According to vdW-DF2, MgCd2SeSTe (space group Cm) (+2% biaxial strain in the (001) plane) has a calculated band gap of 0.7 eV.
At the r²SCAN level, RhCaO6Br (space group #149) (using the CaRhO6I cell parameters) (remark: doubtful) shows an εs of 18.